Calculated properties

With r²SCAN, we obtain for GeI4Li2 (Imma) a crystallographic density Dx of 4.24 g/cm^3, a formation energy ΔEcp relative to the most competing phases of 24 meV atom⁻¹ and an E_coh per atom of 2.63 eV per atom.
With r²SCAN, we obtain for LiMg2Al2B10 (P6/mmm) an average volume per atom of 8.9 Å³/atom.
Calculations on BaCl3Li (R-3c) with r²SCAN yield a magnetic moment of 0.00 μB/atom.
With a learned potential, on a structure that the potential relaxed and DFT didn't, we obtain for BaTa3Te3 (P21/m) a MLIP-relaxed volume (no DFT relaxation) of 26.69 Å³/atom, an energy of formation ΔEf from a machine-learned interatomic potential at the geometry optimized with that potential rather than DFT of -0.757 eV per atom and an energy relative to competing phases from a machine-learning potential, on a geometry optimized with the potential but not with DFT of 76 meV atom⁻¹.
Calculations on CeF2LiN (Cmcm) with r2SCAN+rVV10 yield a crystallographic density Dx of 5.37 g/cm^3, a formation energy ΔEcp relative to the most competing phases of 58 meV atom⁻¹ and an E_coh per atom of 5.46 eV per atom.
Calculations on Au2BaGeS4 (I222) with r²SCAN yield an electronic contribution to the dielectric constant of 6.26.
With r²SCAN, we obtain for Be4Ir5Pt (P4/mmm) a 1/α at 30.4 nm (TDDFT) of 15.8 nm, a 1/α at 58.4 nm (TDDFT) of 4.9 nm, a 30.4 nm reflectivity calculated with time-dependent DFT of 2.02 % and a 58.4 nm reflectivity calculated with time-dependent DFT of 29.5 %.
With GGA-PBEsol, we obtain for CsCu4P2 (Cmmm) a phonon-limited resistivity along the most conductive direction at 300 K of 14.59 micro-ohm cm, an electrical resistivity anisotropy ratio (max/min) of 14.91, an electron-phonon resistivity at 77 K in the Ziman approximation of 4.14 micro-ohm cm, a relative temperature coefficient of the electron-phonon resistivity, d(ln ρ)/dT, at 300 K of 0.36 % per K, an electron mean free time in the Drude model at 300 K of 11.4 fs and a plasma frequency (PBEsol) of 4.26 eV.
With r2SCAN+rVV10, we obtain for calcium metaniobate (C2/m) a wavenumber of the softest optical phonon of 146 cm⁻¹, a maximum zone-center phonon frequency with LO-TO splitting of 900 cm⁻¹ and a summed width of the hyperbolic frequency windows of 597 cm⁻¹.
With a learned potential, Reuss's bound at 300 K, on a structure that the potential relaxed and DFT didn't, we obtain for Ca5Rh6Sb6 (Im-3m) a bulk modulus in the Reuss approximation at 300 K computed with a machine-learned force field of 86.2 GPa.
With Boltzmann equation in r2SCAN+rVV10, we obtain for LaYO2Te (P4/nmm) (temperature: 300) an orientation-averaged phonon thermal conductivity at 300 K from r²SCAN Boltzmann transport calculations of 6.17 W/m-K.
With HSE, we obtain for GeHgSe4Zn (I-4) a calculated smallest direct band-gap energy Eg,dir of 1.61 eV.
With r²SCAN, we obtain for Cs2LaS4Y (R-3m) an electronic contribution to the dielectric constant of 4.49, a wavenumber of the softest optical phonon of 41 cm⁻¹ and a phonon ω_max of 290 cm⁻¹.
With r²SCAN, we obtain for trisodium orthoborate (Cmc21) a formation energy per atom of -2.14 eV per atom.
With r2SCAN, from the optical spectrum, we obtain for Ge3LiSr2 (P6/mmm) a plasma frequency ωp of the free electrons of 2.44 eV.
With r²SCAN, we obtain for Sc7Zr3Si6 (Amm2) a magnetic moment of 0.00 μB/atom.